DFT results

compound  method  remark  log10 of the forward rate constant in s⁻¹ (200 °C, per site at unit coverages)  log10 of the forward rate constant in s⁻¹ (300 °C, per site at unit coverages)  log10 of the forward rate constant in s⁻¹ (400 °C, per site at unit coverages)  log10 of the backward rate constant in s⁻¹ (300 °C, per site at unit coverages)
reaction of adsorbed cyclo[C(CHCH₃)CHCH(O)CHCH] with adsorbed O to adsorbed cyclo[C(CCH₃)CHCH(O)CHCH] and OH on Ru(101̄1)  harmonic transition-state theory on rev-vdW-DF2  this method missed its lab check on barriers; a lower path, on which other bonds change too, may exist  -0.6  1.8  3.5  4.3